We ran r2SCAN meta-GGA on tetragonal MnGa2Se4 (manganese gallium selenide) (I-42m, #121) (at T = 600 K) and found that its phonon frequency below which 50% of the heat is carried is 38 cm⁻¹ and its phonon frequency below which 90% of the heat is carried is 87 cm⁻¹.
When monoclinic CaSb2F8 (C2/m, #12) is calculated with r2SCAN and r2SCAN+rVV10, the ε_s is 13.0.